Relaxed structures from a DFT study of an adlayer of CH3 on Rh(100)

They can include metastable forms and reference structures, such as a clean host or a free molecule. Learned potentials proposed many of the starting structures, and made any amorphous part.

A slab (CH3Rh80), relaxed in rev-vdW-DF2 with the first 48 atoms held:
84
Lattice="10.7803 0 0 0 10.7803 0 0 0 25" pbc="T T F"
Rh 0 0 6
Rh 2.695 0 6
Rh 5.39 0 6
Rh 8.085 0 6
Rh 0 2.695 6
Rh 2.695 2.695 6
Rh 5.39 2.695 6
Rh 8.085 2.695 6
Rh 0 5.39 6
Rh 2.695 5.39 6
Rh 5.39 5.39 6
Rh 8.085 5.39 6
Rh 0 8.085 6
Rh 2.695 8.085 6
Rh 5.39 8.085 6
Rh 8.085 8.085 6
Rh 1.347 1.347 7.906
Rh 4.043 1.347 7.906
Rh 6.738 1.347 7.906
Rh 9.433 1.347 7.906
Rh 1.347 4.043 7.906
Rh 4.043 4.043 7.906
Rh 6.738 4.043 7.906
Rh 9.433 4.043 7.906
Rh 1.347 6.738 7.906
Rh 4.043 6.738 7.906
Rh 6.738 6.738 7.906
Rh 9.433 6.738 7.906
Rh 1.347 9.433 7.906
Rh 4.043 9.433 7.906
Rh 6.738 9.433 7.906
Rh 9.433 9.433 7.906
Rh 0 0 9.811
Rh 2.695 0 9.811
Rh 5.39 0 9.811
Rh 8.085 0 9.811
Rh 0 2.695 9.811
Rh 2.695 2.695 9.811
Rh 5.39 2.695 9.811
Rh 8.085 2.695 9.811
Rh 0 5.39 9.811
Rh 2.695 5.39 9.811
Rh 5.39 5.39 9.811
Rh 8.085 5.39 9.811
Rh 0 8.085 9.811
Rh 2.695 8.085 9.811
Rh 5.39 8.085 9.811
Rh 8.085 8.085 9.811
Rh 4.043 1.345 11.739
Rh 6.735 1.349 11.738
Rh 1.355 1.355 11.742
Rh 9.432 1.351 11.739
Rh 1.355 4.035 11.743
Rh 4.043 4.045 11.739
Rh 6.735 4.041 11.738
Rh 9.432 4.04 11.739
Rh 1.342 6.736 11.727
Rh 4.041 6.739 11.728
Rh 6.739 6.737 11.73
Rh 9.431 6.737 11.731
Rh 1.342 9.434 11.727
Rh 4.041 9.431 11.728
Rh 6.739 9.434 11.729
Rh 9.431 9.433 11.731
Rh 2.687 5.414 13.545
Rh 5.394 5.405 13.548
Rh 2.694 8.085 13.55
Rh 2.687 10.757 13.545
Rh 5.394 10.765 13.547
Rh 2.674 2.695 13.636
Rh 5.371 2.695 13.618
Rh 8.07 2.695 13.56
Rh 10.774 2.695 13.558
Rh 8.086 5.392 13.556
Rh 10.778 5.392 13.556
Rh 0 8.085 13.555
Rh 5.388 8.085 13.553
Rh 8.082 8.085 13.555
Rh 8.086 10.778 13.556
Rh 10.778 10.779 13.556
C 4.252 2.69 15.393
H 3.103 2.683 15.504
H 4.569 1.778 15.922
H 4.562 3.602 15.925

A slab (CH3Rh80), relaxed in rev-vdW-DF2 with the first 48 atoms held:
84
Lattice="10.7803 0 0 0 10.7803 0 0 0 25" pbc="T T F"
Rh 0 0 6
Rh 2.695 0 6
Rh 5.39 0 6
Rh 8.085 0 6
Rh 0 2.695 6
Rh 2.695 2.695 6
Rh 5.39 2.695 6
Rh 8.085 2.695 6
Rh 0 5.39 6
Rh 2.695 5.39 6
Rh 5.39 5.39 6
Rh 8.085 5.39 6
Rh 0 8.085 6
Rh 2.695 8.085 6
Rh 5.39 8.085 6
Rh 8.085 8.085 6
Rh 1.347 1.347 7.906
Rh 4.043 1.347 7.906
Rh 6.738 1.347 7.906
Rh 9.433 1.347 7.906
Rh 1.347 4.043 7.906
Rh 4.043 4.043 7.906
Rh 6.738 4.043 7.906
Rh 9.433 4.043 7.906
Rh 1.347 6.738 7.906
Rh 4.043 6.738 7.906
Rh 6.738 6.738 7.906
Rh 9.433 6.738 7.906
Rh 1.347 9.433 7.906
Rh 4.043 9.433 7.906
Rh 6.738 9.433 7.906
Rh 9.433 9.433 7.906
Rh 0 0 9.811
Rh 2.695 0 9.811
Rh 5.39 0 9.811
Rh 8.085 0 9.811
Rh 0 2.695 9.811
Rh 2.695 2.695 9.811
Rh 5.39 2.695 9.811
Rh 8.085 2.695 9.811
Rh 0 5.39 9.811
Rh 2.695 5.39 9.811
Rh 5.39 5.39 9.811
Rh 8.085 5.39 9.811
Rh 0 8.085 9.811
Rh 2.695 8.085 9.811
Rh 5.39 8.085 9.811
Rh 8.085 8.085 9.811
Rh 1.349 1.347 11.731
Rh 4.042 1.347 11.731
Rh 6.738 1.349 11.734
Rh 9.433 1.349 11.734
Rh 1.347 4.043 11.734
Rh 4.043 4.043 11.734
Rh 6.737 4.043 11.741
Rh 9.433 4.043 11.741
Rh 1.347 6.738 11.733
Rh 4.043 6.738 11.733
Rh 6.738 6.738 11.742
Rh 9.433 6.738 11.742
Rh 1.349 9.434 11.73
Rh 4.042 9.434 11.73
Rh 6.738 9.433 11.734
Rh 9.432 9.433 11.734
Rh -0.001 0.001 13.556
Rh 2.695 0 13.557
Rh 5.391 0.001 13.556
Rh 8.085 0.004 13.556
Rh 0.005 2.689 13.554
Rh 2.695 2.697 13.557
Rh 5.385 2.69 13.554
Rh 8.085 2.695 13.557
Rh 0.004 5.39 13.556
Rh 2.696 5.391 13.556
Rh 5.387 5.39 13.556
Rh 8.087 5.396 13.611
Rh 0.008 8.092 13.553
Rh 2.695 8.085 13.556
Rh 5.383 8.091 13.554
Rh 8.085 8.09 13.557
C 8.125 5.524 15.684
H 9.078 5.105 16.037
H 8.033 6.577 15.99
H 7.277 4.937 16.065

A slab (CH3Rh80), relaxed in rev-vdW-DF2 with the first 48 atoms held:
84
Lattice="10.7803 0 0 0 10.7803 0 0 0 25" pbc="T T F"
Rh 0 0 6
Rh 2.695 0 6
Rh 5.39 0 6
Rh 8.085 0 6
Rh 0 2.695 6
Rh 2.695 2.695 6
Rh 5.39 2.695 6
Rh 8.085 2.695 6
Rh 0 5.39 6
Rh 2.695 5.39 6
Rh 5.39 5.39 6
Rh 8.085 5.39 6
Rh 0 8.085 6
Rh 2.695 8.085 6
Rh 5.39 8.085 6
Rh 8.085 8.085 6
Rh 1.347 1.347 7.906
Rh 4.043 1.347 7.906
Rh 6.738 1.347 7.906
Rh 9.433 1.347 7.906
Rh 1.347 4.043 7.906
Rh 4.043 4.043 7.906
Rh 6.738 4.043 7.906
Rh 9.433 4.043 7.906
Rh 1.347 6.738 7.906
Rh 4.043 6.738 7.906
Rh 6.738 6.738 7.906
Rh 9.433 6.738 7.906
Rh 1.347 9.433 7.906
Rh 4.043 9.433 7.906
Rh 6.738 9.433 7.906
Rh 9.433 9.433 7.906
Rh 0 0 9.811
Rh 2.695 0 9.811
Rh 5.39 0 9.811
Rh 8.085 0 9.811
Rh 0 2.695 9.811
Rh 2.695 2.695 9.811
Rh 5.39 2.695 9.811
Rh 8.085 2.695 9.811
Rh 0 5.39 9.811
Rh 2.695 5.39 9.811
Rh 5.39 5.39 9.811
Rh 8.085 5.39 9.811
Rh 0 8.085 9.811
Rh 2.695 8.085 9.811
Rh 5.39 8.085 9.811
Rh 8.085 8.085 9.811
Rh 1.348 1.348 11.734
Rh 4.043 1.348 11.742
Rh 6.738 1.347 11.741
Rh 9.432 1.347 11.734
Rh 1.347 4.042 11.734
Rh 4.042 4.042 11.742
Rh 6.738 4.043 11.741
Rh 9.432 4.043 11.734
Rh 1.346 6.738 11.731
Rh 4.042 6.737 11.733
Rh 6.737 6.737 11.734
Rh 9.433 6.738 11.731
Rh 1.346 9.432 11.73
Rh 4.042 9.433 11.733
Rh 6.737 9.433 11.734
Rh 9.433 9.432 11.731
Rh 0 0.001 13.556
Rh 2.691 2.695 13.557
Rh 5.387 2.693 13.612
Rh 8.087 2.695 13.557
Rh 10.777 2.695 13.556
Rh 0 5.389 13.556
Rh 2.689 5.397 13.554
Rh 5.391 5.393 13.556
Rh 8.091 5.395 13.554
Rh 0 8.085 13.557
Rh 2.696 8.085 13.556
Rh 5.39 8.084 13.556
Rh 8.084 8.085 13.557
Rh 2.688 10.773 13.554
Rh 5.391 10.776 13.556
Rh 8.091 10.775 13.554
C 5.3 2.665 15.686
H 5.734 1.717 16.037
H 4.25 2.747 16.005
H 5.882 3.521 16.058

A slab (CH3Rh80), relaxed in rev-vdW-DF2 with the first 48 atoms held:
84
Lattice="10.7803 0 0 0 10.7803 0 0 0 25" pbc="T T F"
Rh 0 0 6
Rh 2.695 0 6
Rh 5.39 0 6
Rh 8.085 0 6
Rh 0 2.695 6
Rh 2.695 2.695 6
Rh 5.39 2.695 6
Rh 8.085 2.695 6
Rh 0 5.39 6
Rh 2.695 5.39 6
Rh 5.39 5.39 6
Rh 8.085 5.39 6
Rh 0 8.085 6
Rh 2.695 8.085 6
Rh 5.39 8.085 6
Rh 8.085 8.085 6
Rh 1.347 1.347 7.906
Rh 4.043 1.347 7.906
Rh 6.738 1.347 7.906
Rh 9.433 1.347 7.906
Rh 1.347 4.043 7.906
Rh 4.043 4.043 7.906
Rh 6.738 4.043 7.906
Rh 9.433 4.043 7.906
Rh 1.347 6.738 7.906
Rh 4.043 6.738 7.906
Rh 6.738 6.738 7.906
Rh 9.433 6.738 7.906
Rh 1.347 9.433 7.906
Rh 4.043 9.433 7.906
Rh 6.738 9.433 7.906
Rh 9.433 9.433 7.906
Rh 0 0 9.811
Rh 2.695 0 9.811
Rh 5.39 0 9.811
Rh 8.085 0 9.811
Rh 0 2.695 9.811
Rh 2.695 2.695 9.811
Rh 5.39 2.695 9.811
Rh 8.085 2.695 9.811
Rh 0 5.39 9.811
Rh 2.695 5.39 9.811
Rh 5.39 5.39 9.811
Rh 8.085 5.39 9.811
Rh 0 8.085 9.811
Rh 2.695 8.085 9.811
Rh 5.39 8.085 9.811
Rh 8.085 8.085 9.811
Rh 1.346 1.349 11.728
Rh 4.044 1.347 11.73
Rh 6.736 1.347 11.731
Rh 9.427 1.346 11.727
Rh 1.346 4.041 11.728
Rh 4.044 4.043 11.73
Rh 6.736 4.043 11.731
Rh 9.427 4.045 11.727
Rh 1.348 6.736 11.739
Rh 4.04 6.74 11.738
Rh 6.737 6.741 11.739
Rh 9.44 6.745 11.742
Rh 1.348 9.435 11.739
Rh 4.04 9.431 11.738
Rh 6.737 9.43 11.739
Rh 9.44 9.425 11.742
Rh 2.699 0.015 13.547
Rh 10.772 0.024 13.545
Rh 10.779 2.695 13.55
Rh 2.699 5.375 13.547
Rh 10.772 5.367 13.545
Rh 5.391 0.002 13.556
Rh 8.083 0.002 13.556
Rh 2.693 2.695 13.553
Rh 5.388 2.695 13.555
Rh 8.085 2.695 13.555
Rh 5.391 5.388 13.556
Rh 8.083 5.388 13.556
Rh 2.675 8.085 13.618
Rh 5.375 8.085 13.56
Rh 8.079 8.085 13.558
Rh 10.759 8.085 13.636
C 1.552 8.085 15.39
H 0.401 8.085 15.501
H 1.863 7.173 15.922
H 1.863 8.997 15.922

A slab (C4H12Rh80), relaxed in rev-vdW-DF2 with the first 48 atoms held:
96
Lattice="10.7803 0 0 0 10.7803 0 0 0 25" pbc="T T F"
Rh 0 0 6
Rh 2.695 0 6
Rh 5.39 0 6
Rh 8.085 0 6
Rh 0 2.695 6
Rh 2.695 2.695 6
Rh 5.39 2.695 6
Rh 8.085 2.695 6
Rh 0 5.39 6
Rh 2.695 5.39 6
Rh 5.39 5.39 6
Rh 8.085 5.39 6
Rh 0 8.085 6
Rh 2.695 8.085 6
Rh 5.39 8.085 6
Rh 8.085 8.085 6
Rh 1.347 1.347 7.906
Rh 4.043 1.347 7.906
Rh 6.738 1.347 7.906
Rh 9.433 1.347 7.906
Rh 1.347 4.043 7.906
Rh 4.043 4.043 7.906
Rh 6.738 4.043 7.906
Rh 9.433 4.043 7.906
Rh 1.347 6.738 7.906
Rh 4.043 6.738 7.906
Rh 6.738 6.738 7.906
Rh 9.433 6.738 7.906
Rh 1.347 9.433 7.906
Rh 4.043 9.433 7.906
Rh 6.738 9.433 7.906
Rh 9.433 9.433 7.906
Rh 0 0 9.811
Rh 2.695 0 9.811
Rh 5.39 0 9.811
Rh 8.085 0 9.811
Rh 0 2.695 9.811
Rh 2.695 2.695 9.811
Rh 5.39 2.695 9.811
Rh 8.085 2.695 9.811
Rh 0 5.39 9.811
Rh 2.695 5.39 9.811
Rh 5.39 5.39 9.811
Rh 8.085 5.39 9.811
Rh 0 8.085 9.811
Rh 2.695 8.085 9.811
Rh 5.39 8.085 9.811
Rh 8.085 8.085 9.811
Rh 1.351 1.35 11.738
Rh 4.043 1.347 11.74
Rh 6.736 1.344 11.737
Rh 9.433 1.347 11.733
Rh 1.348 4.042 11.74
Rh 4.04 4.039 11.738
Rh 6.738 4.042 11.732
Rh 9.436 4.045 11.738
Rh 1.345 6.734 11.737
Rh 4.043 6.737 11.733
Rh 6.741 6.74 11.737
Rh 9.433 6.737 11.74
Rh 1.348 9.432 11.733
Rh 4.046 9.435 11.738
Rh 6.738 9.432 11.74
Rh 9.43 9.43 11.738
Rh 0 -0.001 13.548
Rh 8.086 2.695 13.548
Rh 5.39 5.389 13.548
Rh 2.696 8.085 13.548
Rh 5.401 0.007 13.608
Rh 8.094 0.002 13.555
Rh 2.688 2.684 13.608
Rh 5.394 2.703 13.553
Rh 10.773 2.692 13.553
Rh 0.011 5.397 13.608
Rh 2.703 5.392 13.555
Rh 8.083 5.382 13.555
Rh 0.004 8.093 13.553
Rh 5.383 8.082 13.553
Rh 8.078 8.074 13.608
Rh 2.693 10.772 13.555
C 5.571 0.122 15.676
C 2.575 2.516 15.676
C 0.18 5.511 15.676
C 7.963 7.905 15.676
H 5.279 1.129 16.009
H 2.783 1.479 15.981
H 1.568 2.808 16.01
H 1.217 5.304 15.981
H 10.666 6.517 16.01
H 8.171 6.868 15.981
H 6.957 8.197 16.009
H 6.608 10.694 15.981
H 3.333 3.198 16.091
H 10.279 4.752 16.091
H 8.721 8.586 16.092
H 4.889 10.145 16.092

A slab (C4H12Rh80), relaxed in rev-vdW-DF2 with the first 48 atoms held:
96
Lattice="10.7803 0 0 0 10.7803 0 0 0 25" pbc="T T F"
Rh 0 0 6
Rh 2.695 0 6
Rh 5.39 0 6
Rh 8.085 0 6
Rh 0 2.695 6
Rh 2.695 2.695 6
Rh 5.39 2.695 6
Rh 8.085 2.695 6
Rh 0 5.39 6
Rh 2.695 5.39 6
Rh 5.39 5.39 6
Rh 8.085 5.39 6
Rh 0 8.085 6
Rh 2.695 8.085 6
Rh 5.39 8.085 6
Rh 8.085 8.085 6
Rh 1.347 1.347 7.906
Rh 4.043 1.347 7.906
Rh 6.738 1.347 7.906
Rh 9.433 1.347 7.906
Rh 1.347 4.043 7.906
Rh 4.043 4.043 7.906
Rh 6.738 4.043 7.906
Rh 9.433 4.043 7.906
Rh 1.347 6.738 7.906
Rh 4.043 6.738 7.906
Rh 6.738 6.738 7.906
Rh 9.433 6.738 7.906
Rh 1.347 9.433 7.906
Rh 4.043 9.433 7.906
Rh 6.738 9.433 7.906
Rh 9.433 9.433 7.906
Rh 0 0 9.811
Rh 2.695 0 9.811
Rh 5.39 0 9.811
Rh 8.085 0 9.811
Rh 0 2.695 9.811
Rh 2.695 2.695 9.811
Rh 5.39 2.695 9.811
Rh 8.085 2.695 9.811
Rh 0 5.39 9.811
Rh 2.695 5.39 9.811
Rh 5.39 5.39 9.811
Rh 8.085 5.39 9.811
Rh 0 8.085 9.811
Rh 2.695 8.085 9.811
Rh 5.39 8.085 9.811
Rh 8.085 8.085 9.811
Rh 1.347 1.347 11.7
Rh 4.052 1.333 11.725
Rh 6.738 1.347 11.739
Rh 9.424 1.363 11.725
Rh 4.045 4.04 11.735
Rh 6.727 4.048 11.742
Rh 9.435 4.045 11.735
Rh 1.363 4.052 11.725
Rh 1.348 6.738 11.739
Rh 4.049 6.748 11.742
Rh 6.738 6.738 11.747
Rh 9.427 6.727 11.742
Rh 1.333 9.424 11.725
Rh 4.04 9.43 11.735
Rh 6.748 9.427 11.742
Rh 9.43 9.435 11.735
Rh 0.009 0.025 13.534
Rh 2.67 0.009 13.534
Rh 8.104 0.015 13.535
Rh 0.025 2.686 13.534
Rh 2.686 2.67 13.534
Rh 5.371 2.68 13.535
Rh 0.015 5.371 13.535
Rh 2.68 8.104 13.535
Rh 5.389 0.022 13.63
Rh 8.086 2.673 13.63
Rh 2.673 5.389 13.63
Rh 5.357 5.403 13.608
Rh 8.072 5.357 13.608
Rh 0.022 8.086 13.63
Rh 5.403 8.118 13.608
Rh 8.118 8.072 13.608
C 8.126 4.235 15.391
C 4.234 5.349 15.391
C 9.241 8.126 15.391
C 5.349 9.241 15.391
H 8.101 3.086 15.506
H 3.085 5.374 15.506
H 10.39 8.1 15.506
H 5.376 10.39 15.505
H 4.524 4.413 15.892
H 9.063 4.525 15.892
H 4.413 8.952 15.893
H 8.951 9.062 15.893
H 7.241 4.568 15.953
H 4.567 6.235 15.953
H 8.908 7.24 15.953
H 6.235 8.908 15.953

A slab (C4H12Rh80), relaxed in rev-vdW-DF2 with the first 48 atoms held:
96
Lattice="10.7803 0 0 0 10.7803 0 0 0 25" pbc="T T F"
Rh 0 0 6
Rh 2.695 0 6
Rh 5.39 0 6
Rh 8.085 0 6
Rh 0 2.695 6
Rh 2.695 2.695 6
Rh 5.39 2.695 6
Rh 8.085 2.695 6
Rh 0 5.39 6
Rh 2.695 5.39 6
Rh 5.39 5.39 6
Rh 8.085 5.39 6
Rh 0 8.085 6
Rh 2.695 8.085 6
Rh 5.39 8.085 6
Rh 8.085 8.085 6
Rh 1.347 1.347 7.906
Rh 4.043 1.347 7.906
Rh 6.738 1.347 7.906
Rh 9.433 1.347 7.906
Rh 1.347 4.043 7.906
Rh 4.043 4.043 7.906
Rh 6.738 4.043 7.906
Rh 9.433 4.043 7.906
Rh 1.347 6.738 7.906
Rh 4.043 6.738 7.906
Rh 6.738 6.738 7.906
Rh 9.433 6.738 7.906
Rh 1.347 9.433 7.906
Rh 4.043 9.433 7.906
Rh 6.738 9.433 7.906
Rh 9.433 9.433 7.906
Rh 0 0 9.811
Rh 2.695 0 9.811
Rh 5.39 0 9.811
Rh 8.085 0 9.811
Rh 0 2.695 9.811
Rh 2.695 2.695 9.811
Rh 5.39 2.695 9.811
Rh 8.085 2.695 9.811
Rh 0 5.39 9.811
Rh 2.695 5.39 9.811
Rh 5.39 5.39 9.811
Rh 8.085 5.39 9.811
Rh 0 8.085 9.811
Rh 2.695 8.085 9.811
Rh 5.39 8.085 9.811
Rh 8.085 8.085 9.811
Rh 4.045 1.348 11.735
Rh 6.737 1.346 11.744
Rh 1.349 1.351 11.729
Rh 9.431 1.35 11.743
Rh 1.346 4.044 11.735
Rh 4.042 4.042 11.728
Rh 6.74 4.042 11.741
Rh 9.433 4.044 11.743
Rh 1.346 6.738 11.735
Rh 4.042 6.741 11.728
Rh 6.74 6.741 11.741
Rh 9.434 6.737 11.742
Rh 1.349 9.433 11.729
Rh 4.045 9.434 11.735
Rh 6.738 9.436 11.743
Rh 9.432 9.433 11.743
Rh 0.012 0.003 13.549
Rh 2.697 2.695 13.549
Rh 5.379 5.391 13.547
Rh 8.081 5.391 13.55
Rh 2.695 8.088 13.548
Rh 2.691 0.001 13.554
Rh 5.38 0.004 13.61
Rh 8.091 0.001 13.553
Rh 0.006 2.693 13.555
Rh 5.387 2.701 13.553
Rh 8.09 2.7 13.613
Rh 0.019 5.399 13.608
Rh 2.703 5.39 13.553
Rh 0.003 8.093 13.554
Rh 5.384 8.082 13.553
Rh 8.078 8.082 13.612
C 5.398 0.051 15.687
C 8.176 2.788 15.686
C 0.136 5.553 15.677
C 7.963 8.011 15.685
H 5.086 1.05 16.025
H 9.213 2.616 16.013
H 7.83 3.78 16.015
H 1.069 5.083 16.02
H 0.117 6.612 15.976
H 8.35 7.041 16.03
H 6.916 8.133 16.001
H 6.419 10.609 16.031
H 7.515 2.004 16.084
H 10.045 5.022 16.088
H 8.582 8.833 16.076
H 4.695 10.069 16.056

A slab (C4H12Rh80), relaxed in rev-vdW-DF2 with the first 48 atoms held:
96
Lattice="10.7803 0 0 0 10.7803 0 0 0 25" pbc="T T F"
Rh 0 0 6
Rh 2.695 0 6
Rh 5.39 0 6
Rh 8.085 0 6
Rh 0 2.695 6
Rh 2.695 2.695 6
Rh 5.39 2.695 6
Rh 8.085 2.695 6
Rh 0 5.39 6
Rh 2.695 5.39 6
Rh 5.39 5.39 6
Rh 8.085 5.39 6
Rh 0 8.085 6
Rh 2.695 8.085 6
Rh 5.39 8.085 6
Rh 8.085 8.085 6
Rh 1.347 1.347 7.906
Rh 4.043 1.347 7.906
Rh 6.738 1.347 7.906
Rh 9.433 1.347 7.906
Rh 1.347 4.043 7.906
Rh 4.043 4.043 7.906
Rh 6.738 4.043 7.906
Rh 9.433 4.043 7.906
Rh 1.347 6.738 7.906
Rh 4.043 6.738 7.906
Rh 6.738 6.738 7.906
Rh 9.433 6.738 7.906
Rh 1.347 9.433 7.906
Rh 4.043 9.433 7.906
Rh 6.738 9.433 7.906
Rh 9.433 9.433 7.906
Rh 0 0 9.811
Rh 2.695 0 9.811
Rh 5.39 0 9.811
Rh 8.085 0 9.811
Rh 0 2.695 9.811
Rh 2.695 2.695 9.811
Rh 5.39 2.695 9.811
Rh 8.085 2.695 9.811
Rh 0 5.39 9.811
Rh 2.695 5.39 9.811
Rh 5.39 5.39 9.811
Rh 8.085 5.39 9.811
Rh 0 8.085 9.811
Rh 2.695 8.085 9.811
Rh 5.39 8.085 9.811
Rh 8.085 8.085 9.811
Rh 1.343 1.349 11.732
Rh 4.031 1.35 11.733
Rh 6.736 1.352 11.732
Rh 9.445 1.355 11.734
Rh 4.041 4.031 11.735
Rh 6.73 4.031 11.734
Rh 9.444 4.045 11.734
Rh 1.345 4.054 11.733
Rh 1.346 6.743 11.732
Rh 4.055 6.746 11.734
Rh 6.733 6.739 11.732
Rh 9.421 6.74 11.733
Rh 1.34 9.421 11.733
Rh 4.054 9.435 11.734
Rh 6.735 9.444 11.733
Rh 9.431 9.421 11.734
Rh 8.101 0.013 13.537
Rh 8.099 2.701 13.539
Rh 2.711 5.403 13.537
Rh 5.384 5.377 13.539
Rh 8.072 5.375 13.537
Rh 2.709 8.091 13.539
Rh 2.682 10.765 13.537
Rh 10.774 10.767 13.539
Rh 5.384 0.045 13.601
Rh 2.65 2.701 13.601
Rh 5.374 2.722 13.624
Rh 10.753 2.711 13.624
Rh 10.774 5.435 13.601
Rh 5.363 8.101 13.624
Rh 8.041 8.091 13.601
Rh 10.764 8.113 13.624
C 5.409 1.146 15.391
C 1.549 2.677 15.39
C 0.018 6.536 15.39
C 6.939 8.069 15.391
H 5.391 2.293 15.504
H 0.401 2.696 15.503
H 0.002 7.684 15.503
H 5.791 8.09 15.503
H 4.511 0.815 15.935
H 6.334 0.848 15.91
H 1.845 1.753 15.91
H 1.88 3.575 15.935
H 0.942 6.238 15.91
H 9.9 6.207 15.935
H 7.234 7.144 15.911
H 7.271 8.967 15.935

A slab (C6H18Rh80), relaxed in rev-vdW-DF2 with the first 48 atoms held:
104
Lattice="10.7803 0 0 0 10.7803 0 0 0 25" pbc="T T F"
Rh 0 0 6
Rh 2.695 0 6
Rh 5.39 0 6
Rh 8.085 0 6
Rh 0 2.695 6
Rh 2.695 2.695 6
Rh 5.39 2.695 6
Rh 8.085 2.695 6
Rh 0 5.39 6
Rh 2.695 5.39 6
Rh 5.39 5.39 6
Rh 8.085 5.39 6
Rh 0 8.085 6
Rh 2.695 8.085 6
Rh 5.39 8.085 6
Rh 8.085 8.085 6
Rh 1.347 1.347 7.906
Rh 4.043 1.347 7.906
Rh 6.738 1.347 7.906
Rh 9.433 1.347 7.906
Rh 1.347 4.043 7.906
Rh 4.043 4.043 7.906
Rh 6.738 4.043 7.906
Rh 9.433 4.043 7.906
Rh 1.347 6.738 7.906
Rh 4.043 6.738 7.906
Rh 6.738 6.738 7.906
Rh 9.433 6.738 7.906
Rh 1.347 9.433 7.906
Rh 4.043 9.433 7.906
Rh 6.738 9.433 7.906
Rh 9.433 9.433 7.906
Rh 0 0 9.811
Rh 2.695 0 9.811
Rh 5.39 0 9.811
Rh 8.085 0 9.811
Rh 0 2.695 9.811
Rh 2.695 2.695 9.811
Rh 5.39 2.695 9.811
Rh 8.085 2.695 9.811
Rh 0 5.39 9.811
Rh 2.695 5.39 9.811
Rh 5.39 5.39 9.811
Rh 8.085 5.39 9.811
Rh 0 8.085 9.811
Rh 2.695 8.085 9.811
Rh 5.39 8.085 9.811
Rh 8.085 8.085 9.811
Rh 4.043 1.347 11.741
Rh 6.736 1.345 11.744
Rh 9.433 1.347 11.746
Rh 1.349 1.35 11.744
Rh 1.347 4.041 11.739
Rh 4.041 4.04 11.735
Rh 6.739 4.041 11.738
Rh 9.433 4.043 11.743
Rh 1.345 6.735 11.733
Rh 4.043 6.738 11.723
Rh 6.741 6.74 11.733
Rh 9.433 6.738 11.738
Rh 1.347 9.434 11.738
Rh 4.045 9.435 11.735
Rh 6.738 9.434 11.739
Rh 9.432 9.433 11.743
Rh 0 2.697 13.548
Rh 5.391 2.702 13.55
Rh 5.384 5.395 13.543
Rh 8.082 5.389 13.548
Rh 0.004 8.087 13.548
Rh 2.701 8.08 13.543
Rh 8.085 10.779 13.548
Rh 2.699 2.696 13.611
Rh 8.085 2.705 13.614
Rh 0.016 5.405 13.608
Rh 2.704 5.394 13.551
Rh 5.382 8.081 13.551
Rh 8.07 8.069 13.608
Rh -0.001 10.772 13.614
Rh 2.694 10.773 13.55
Rh 5.387 10.779 13.611
C 5.446 0.05 15.687
C 2.657 2.626 15.687
C 8.181 2.792 15.688
C 0.181 5.58 15.672
C 7.924 7.88 15.673
C 10.672 10.701 15.688
H 9.624 0.046 16.003
H 5.229 1.073 16.027
H 2.832 1.592 16.017
H 9.221 2.626 16.009
H 1.672 2.975 16.033
H 7.832 3.781 16.024
H 1.215 5.373 15.987
H 10.678 6.597 15.986
H 8.172 6.851 15.977
H 6.901 8.124 15.997
H 0.279 9.73 16.033
H 6.447 10.521 16.025
H 0.508 0.739 16.087
H 7.529 2.003 16.09
H 3.45 3.288 16.068
H 10.271 4.842 16.109
H 8.645 8.589 16.108
H 4.685 10.132 16.068

A slab (C6H18Rh80), relaxed in rev-vdW-DF2 with the first 48 atoms held:
104
Lattice="10.7803 0 0 0 10.7803 0 0 0 25" pbc="T T F"
Rh 0 0 6
Rh 2.695 0 6
Rh 5.39 0 6
Rh 8.085 0 6
Rh 0 2.695 6
Rh 2.695 2.695 6
Rh 5.39 2.695 6
Rh 8.085 2.695 6
Rh 0 5.39 6
Rh 2.695 5.39 6
Rh 5.39 5.39 6
Rh 8.085 5.39 6
Rh 0 8.085 6
Rh 2.695 8.085 6
Rh 5.39 8.085 6
Rh 8.085 8.085 6
Rh 1.347 1.347 7.906
Rh 4.043 1.347 7.906
Rh 6.738 1.347 7.906
Rh 9.433 1.347 7.906
Rh 1.347 4.043 7.906
Rh 4.043 4.043 7.906
Rh 6.738 4.043 7.906
Rh 9.433 4.043 7.906
Rh 1.347 6.738 7.906
Rh 4.043 6.738 7.906
Rh 6.738 6.738 7.906
Rh 9.433 6.738 7.906
Rh 1.347 9.433 7.906
Rh 4.043 9.433 7.906
Rh 6.738 9.433 7.906
Rh 9.433 9.433 7.906
Rh 0 0 9.811
Rh 2.695 0 9.811
Rh 5.39 0 9.811
Rh 8.085 0 9.811
Rh 0 2.695 9.811
Rh 2.695 2.695 9.811
Rh 5.39 2.695 9.811
Rh 8.085 2.695 9.811
Rh 0 5.39 9.811
Rh 2.695 5.39 9.811
Rh 5.39 5.39 9.811
Rh 8.085 5.39 9.811
Rh 0 8.085 9.811
Rh 2.695 8.085 9.811
Rh 5.39 8.085 9.811
Rh 8.085 8.085 9.811
Rh 6.741 1.334 11.744
Rh 9.426 1.342 11.737
Rh 1.359 1.365 11.729
Rh 4.045 1.352 11.746
Rh 1.341 4.048 11.735
Rh 4.057 4.048 11.741
Rh 9.418 4.034 11.735
Rh 6.745 4.052 11.741
Rh 1.346 6.722 11.726
Rh 4.038 6.725 11.732
Rh 6.744 6.746 11.731
Rh 9.433 6.749 11.715
Rh 1.36 9.439 11.717
Rh 4.04 9.437 11.736
Rh 6.73 9.425 11.737
Rh 9.445 9.443 11.718
Rh 10.776 2.689 13.524
Rh 0.018 8.094 13.514
Rh 2.681 8.077 13.525
Rh 5.378 10.777 13.537
Rh 0.051 0.009 13.591
Rh 2.723 0.015 13.622
Rh 8.113 0.001 13.607
Rh 2.715 2.736 13.605
Rh 5.422 2.706 13.608
Rh 8.104 2.689 13.606
Rh 2.687 5.413 13.604
Rh 5.424 5.428 13.603
Rh 8.118 5.425 13.595
Rh 10.776 5.403 13.603
Rh 5.372 8.107 13.616
Rh 8.11 8.12 13.588
C 6.507 2.644 15.411
C 2.632 3.813 15.408
C 9.205 5.434 15.399
C 5.403 6.536 15.399
C 8.184 9.191 15.396
C 1.142 10.758 15.387
H 7.644 2.535 15.506
H 2.538 4.952 15.502
H 10.352 5.424 15.493
H 5.254 7.674 15.497
H 8.172 10.335 15.499
H 2.29 10.777 15.502
H 0.809 0.873 15.935
H 6.123 1.746 15.92
H 1.723 3.443 15.908
H 8.887 4.531 15.941
H 4.535 6.137 15.945
H 6.343 6.326 15.928
H 8.912 6.35 15.932
H 9.121 8.896 15.894
H 0.844 9.83 15.901
H 3.542 3.549 15.967
H 6.259 3.565 15.96
H 7.302 8.864 15.966
